First-principles data

rev-vdW-DF2 gives the band of the Si-O stretch of O bonded to Hf and Si (the lower in wavenumber of 2 such; one mode per cell) at the reacting site after the step (O)2Hf(NEtMe)2* + H2O → (O)2Hf(NEtMe)(OH)* + HNEtMe (earlier: Hf(NEtMe)4 binds at O-H and loses NEtMe as HNEtMe, then the grafted group loses NEtMe as HNEtMe to another O-H) on amorphous SiO₂ with 4.1 OH/nm² (1.5 nm² supercell) (remark: one small patch, and a learned potential made the glass; the product may have lower forms) an average bond length for the stretching mode of 1.615 Å. r2SCAN+rVV10 gives the band of the C-C stretch of CH3 bonded to C (one mode per cell) at the reacting site before the step Et* + H* → C2H6 (earlier: C2H6 dissociates at a bond to H) on uncovered (0001) face of ruthenium (1.0 nm² supercell) an average bond length for the stretching mode of 1.535 Å and a longitudinal Cartesian force constant between the bonded atoms of 15.5 eV/Å². DFT (PBEsol) predicts that the band of the O-H stretch of weakly hydrogen-bonded OH bonded to Si (one mode per cell) at the reacting site after the step O-H* + HfCl4 → O-HfCl3* + HCl on silicon (111) surface terminated with one OH group per outermost atom (1.2 nm² supercell) (remark: an idealized termination; the product may have lower forms) has an average bond length for the stretching mode of 0.988 Å.